Calculated properties

[r²SCAN+rVV10] clean Cu(111) surface, reaction [C5H4N]* + Ru(EtCp)2 → EtCp* + [C5H4N]Ru(EtCp)* (Ru(EtCp)2 = bis(ethylcyclopentadienyl)ruthenium) at a full inhibitor layer of pyridine (bound by pyridine → C5H4N* + ½ H2; 4.7 per nm²), less one molecule per cell,, 1.48 nm² supercell (remark: not checked against measurements; from a constrained structure, not a true saddle): apparent barrier (transition state vs. separated reactants) = 4.15 eV, activation barrier from the adsorbed state = 5.05 eV
[optB88-vdW//r²SCAN+rVV10] clean Ru(0001) surface, reaction Hf(NEtMe)4 → C12H31HfN4* + H* (by C-H scission; Hf(NEtMe)4 = tetrakis(ethylmethylamido)hafnium) at a full inhibitor layer of aniline (bound by aniline → C6H6N* + ½ H2; 1.9 per nm²), less one molecule per cell,, 1.57 nm² supercell (remark: not checked against measurements): apparent barrier (transition state vs. separated reactants) = -1.78 eV, activation barrier from the adsorbed state = 0.63 eV, increase in TS energy caused by the inhibitor, relative to the uninhibited surface, each at its best site = 0.84 eV, reaction energy from the separated reactants to the adsorbed products = -2.42 eV
[r²SCAN+rVV10] clean Mo(110) surface, reaction Mo(MeCp)(CO)2(NO) → O* + C8H7MoNO2* (Mo(MeCp)(CO)2(NO) = dicarbonyl(methylcyclopentadienyl)(nitrosyl)molybdenum) at a full inhibitor layer of acetic acid (bound by AcOH → C2H3O* + O* + ½ H2; 3.9 per nm²), 1.54 nm² supercell (remark: not checked against measurements; from a constrained structure, not a true saddle): apparent barrier (transition state vs. separated reactants) = -1.70 eV, increase in TS energy caused by the inhibitor, relative to the uninhibited surface, each at its best site = 5.07 eV
[rev-vdW-DF2//r²SCAN+rVV10] clean W(110) surface, reaction Mo(C6H6)2 → C12H11Mo* + H* (by C-H scission) at a full inhibitor layer of bis(dimethylamino)dimethylsilane (bound by SiMe2(NMe2)2 → SiC4H12N* + C2H6N*; 1.3 per nm²), less one molecule per cell,, 1.48 nm² supercell (remark: not checked against measurements; a structure isn't fully relaxed): apparent barrier (transition state vs. separated reactants) = -3.16 eV, increase in TS energy caused by the inhibitor, relative to the uninhibited surface, each at its best site = 0.03 eV, reaction energy from the separated reactants to the adsorbed products = -3.81 eV